Calculated properties

Within HSE06 ΔSCF, an Al atom (bonded to 6 O at 1.91 to 2.14 Å; 3.5 Å from the defect's centre; 4.6 Å into the amorphous Al2O3 from the other interface) at interstitial H (charge +1; 4.5 Å into the amorphous Al2O3 from the interface) in a stack of amorphous Al2O3 on the (-201) surface of β-Ga2O3 (remark: atoms' shifts narrowly missed their lab check; one small model of the interface; the glass has partly ordered; includes a wider rearrangement of the stack; the frozen core made Al's shifts 12% off in test molecules) is found to have an Al 2p core-level shift relative to the same atom in the defect-free structure of 0.66 eV.

A complex of a Cl atom occupying a C lattice site and an Al atom occupying a Si lattice site (Cl(C)–Al(Si)) in 4H-SiC (4H polytype, charge +2, on the Si site with 4 C at 1.88 to 1.89 Å and the C site with 4 Si at 1.89 Å, atom: Al with 3 C at 1.91 Å and 1 Cl at 2.38 Å, part of the defect) was studied in HSE06 ΔSCF on r2SCAN geometries (remark: such values missed their lab check, which had only other elements), where its Al 2p core-level shift with respect to Al_Si in the -1 charge state equals 1.99 eV.

Within r2SCAN ΔSCF on HSE06 geometries, an Al atom (bonded to 4 O at 1.73 to 1.85 Å; 2.5 Å from the defect's centre; 5.1 Å into the amorphous Al2O3 from the interface) at an O vacancy with added F (charge +1; 5.1 Å into the amorphous Al2O3 from the interface) in a stack of a-Al2O3/a-In3GaZn2O8 stack (remark: atoms' shifts narrowly missed their lab check; one small model of the interface; the frozen core made Al's shifts 12% off in test molecules) is found to have an Al 2p core-level shift relative to the same atom in the defect-free structure of 0.67 eV.

Within HSE06 ΔSCF, an Al atom (bonded to 3 O at 1.75 to 1.78 Å and 1 N at 1.84 Å; bonded to the added N; 1.7 Å into the amorphous Al2O3 from the interface) at an O vacancy with 2 N in place of 2 O beside it (charge +2; 0.6 Å into the amorphous Al2O3 from the interface) in a stack of a-Al2O3/a-InGaZnO4 stack (remark: atoms' shifts narrowly missed their lab check; one small model of the interface; includes a wider rearrangement of the stack; an unsure alignment; atoms move off their sites; the frozen core made Al's shifts 12% off in test molecules) is found to have an Al 2p binding energy shift relative to the average inside the defect-free amorphous Al2O3 of -0.09 eV.

An Al atom (bonded to 3 O at 1.81 to 1.82 Å and 1 Zr at 2.89 Å; 1.6 Å from the defect's centre; 1.2 Å into the amorphous Al2O3 from the interface) at an O vacancy (charge 0; 0.5 Å into the amorphous Al2O3 from the interface) in a stack of amorphous ZrO2 on amorphous Al2O3 was studied in HSE06 ΔSCF (remark: atoms' shifts narrowly missed their lab check; one small model of the interface; the frozen core made Al's shifts 12% off in test molecules), where its Al 2p binding energy shift relative to the average inside the defect-free amorphous Al2O3 equals -1.50 eV.